Task: estimate the r²SCAN result for Mo₂RhAgO₈ in P3̄m1.
Answer: ΔHf -1.57 eV/atom

Q: What does r2SCAN+rVV10 give for TiU₂K₂Se₆ in C2/m?
A: The ΔHf is -1.53 eV/atom.

Task: estimate the r²SCAN result for TiHf₅ in P6̄2m.
Answer: ΔHf 0.02 eV/atom

Q: What does r²SCAN give for VBi₂AgO₆ in R3?
A: The ΔHf is -1.53 eV/atom.

Q: What does r²SCAN give for La₂GeSi₂ in C2/m?
A: The ΔHf is -0.73 eV/atom.

Q: What does r²SCAN give for Sn₃Rh₂Ba₂ in C2/m?
A: The ΔHf is -0.63 eV/atom.

Q: What does r2SCAN+rVV10 give for RbHgTlTe in F-43m?
A: The ΔHf is -0.55 eV/atom.

Task: estimate the r²SCAN result for LiSbB₂O₆ in P2₁/c.
Answer: ΔHf -2.18 eV/atom

Task: estimate the r2SCAN+U result for Fe₂CuBa₂F₁₄ in P1̄.
Answer: ΔHf -2.78 eV/atom

Task: estimate the r2SCAN+rVV10 result for RuAg₂TlCl₈ in P2/m.
Answer: ΔHf -0.81 eV/atom

Q: What does r²SCAN give for ordered LiBa₀.₅Ca₀.₅P in P3̄m1?
A: The ΔHf is -1.15 eV/atom.

Task: estimate the r²SCAN result for Ni₄Ca₇Si₁₃ in P4/m.
Answer: ΔHf -0.46 eV/atom

Q: What does r2SCAN+rVV10 give for ZnTlRbBr₄ in P2₁/m?
A: The ΔHf is -1.31 eV/atom.

Task: estimate the r²SCAN result for In₂Ni₂La in C2/m.
Answer: ΔHf -0.45 eV/atom

Q: What does r2SCAN+rVV10 give for C₈H₅F₂N₃S in P2₁/c?
A: The ΔHf is -0.18 eV/atom.

Q: What does r2SCAN+rVV10 give for SnRb₂Cl₂F₂ in I4/mmm?
A: The ΔHf is -2.30 eV/atom.

Q: What does r²SCAN give for PdLaSi₂ in Cmcm?
A: The ΔHf is -0.90 eV/atom.

Q: What does r²SCAN give for Tl-2212 (Tl-2212)?
A: The ΔHf is -1.68 eV/atom.

Q: What does r2SCAN+rVV10 give for ScTlP₂S₆ in Fdd2?
A: The ΔHf is -0.83 eV/atom.

Task: estimate the r2SCAN+rVV10 result for ZnCsPS₄ in P2₁/m.
Answer: ΔHf -0.83 eV/atom

Task: estimate the r2SCAN+rVV10 result for InZnSr₂N in P2₁/m.
Answer: ΔHf -0.56 eV/atom

Task: estimate the r²SCAN result for Co₃Se₈ in R3̄.
Answer: ΔHf -0.26 eV/atom

Task: estimate the r2SCAN+rVV10 result for Rb2NiP2 in Cmcm.
Answer: ΔHf -0.56 eV/atom

Q: What does r²SCAN give for Sn₂Pd₂Mg₂La in R3̄m?
A: The ΔHf is -0.70 eV/atom.

Q: What does r²SCAN give for ZrHfS in C2/m?
A: The ΔHf is -1.19 eV/atom.

Q: What does r²SCAN give for PtV₂N in Cmcm?
A: The ΔHf is -0.94 eV/atom.

Q: What does r²SCAN give for ZrPtZn2 in Cmcm?
A: The ΔHf is -0.64 eV/atom.

Task: estimate the r²SCAN result for SnRuLa₃ in P1̄.
Answer: ΔHf -0.58 eV/atom

Task: estimate the r²SCAN result for NiCo₄Cr in P4/mmm.
Answer: ΔHf 0.13 eV/atom

Task: estimate the r2SCAN+rVV10 result for ordered Rb₀.₇₅K₀.₂₅TlCl₂ in R3̄m.
Answer: ΔHf -1.72 eV/atom

Task: estimate the r²SCAN result for La2Rh3Cu7 in P2/m.
Answer: ΔHf -0.34 eV/atom

Task: estimate the r2SCAN+U result for Ce₃Na₂Br₈ in P1.
Answer: ΔHf -1.94 eV/atom